DFT results

We ran HSE on AuPdZr4 (P4/mmm, no. 123) and found that its K_0 is 128 GPa.